Computed values

compound  symmetry  system  theory  remark  shortest anomalous-dispersion wavelength λ_min of a waveguide [nm]
Al2TiSn3Ta2O16  P2  -  MPB, on r²SCAN with the gap of HSE06  -  623
Ga2Al4Sb3As3  C2  -  MPB, on r²SCAN+rVV10 with the gap of HSE06  the shortest wavelength that was tried  854
AlSiSe  R-3m  -  r²SCAN+D4 with the gap of HSE06  the shortest wavelength that was tried  768
ZrSiO4  I41/amd  gap: G0W0  MPB, on r²SCAN with the gap of G0W0@r²SCAN  -  507
LaYBeSiO6  P4/nmm  -  MPB, on r²SCAN with the gap of HSE06  -  522
Tl4SiS4  Cc  gap: HSE06  MPB, on r²SCAN with the gap of HSE06  -  778
Be5Si2N6  C2/c  -  MPB, on r²SCAN with the gap of HSE06  -  480
Zn(N3)2  C2  -  MPB, on r²SCAN with the gap of HSE06  -  725
Li2Mg2S3  Imm2  -  MPB, on r²SCAN with the gap of HSE06  -  701
behierite (TaBO4)  -  -  MPB, on r²SCAN with the gap of HSE06  -  509
Al2TeO6  P4_2/mnm  -  MPB, on r²SCAN with the gap of HSE06  -  542
Be2SiS4  Pmn2_1  -  MPB, on r²SCAN+rVV10 with the gap of HSE06  -  586
CdBe2Te3  Cc  -  MPB, on r²SCAN+rVV10 with the gap of HSE06  -  683
ThHfSnO6  Pna21  gap: HSE06  MPB, on r²SCAN with the gap of HSE06  -  554
Bi2BeB2O7  P-42_1m  -  MPB, on r²SCAN+rVV10 with the gap of HSE06  -  609
Lu2Mg3Ti2GeO12  I4_1/acd  -  MPB, on r²SCAN with the gap of HSE06  -  588
cubic BP  -  -  MPB, on r²SCAN with the gap of HSE06  the shortest wavelength that was tried  722
BaLuYTiO6  Pc  -  MPB, on r²SCAN with the gap of HSE06  -  609
Be5Ge2N6  C222  -  MPB, on r²SCAN with the gap of HSE06  -  509
Li8TaNb7O24  R3  -  MPB, on r²SCAN with the gap of HSE06  -  622
rhombohedral BiAlO3  R3c  gap: HSE06  MPB, on r²SCAN with the gap of HSE06  -  622
fergusonite YNbO4  C2/c  -  MPB, on r²SCAN with the gap of HSE06  -  569
Lu3YO6  Ia-3  -  MPB, on r²SCAN with the gap of HSE06  -  561
Ca3Lu2Ta2Mo3O20  C2/c  -  MPB, on r²SCAN with the gap of HSE06  -  595
Hf3Zr4GeO16  P1  -  MPB, on r²SCAN with the gap of HSE06  -  525
Ca3MgTe4  Pm-3m  -  MPB, on r²SCAN+rVV10 with the gap of HSE06  -  1485
LuTaO4  P2/c  -  MPB, on r²SCAN with the gap of HSE06  -  546
Ca3Sc2Ta2Mo3O20  C2/c  -  MPB, on r²SCAN with the gap of HSE06  -  596
MgBe5N4  P6_3mc  -  MPB, on r²SCAN with the gap of HSE06  -  521
Be2Si3CN4  Cmc2_1  -  MPB, on r²SCAN with the gap of HSE06  -  491
GaAl(BO3)2  P2/c  -  MPB, on r²SCAN with the gap of HSE06  -  494
CaBiMgSbO6  P2_1  -  MPB, on r²SCAN with the gap of HSE06  -  623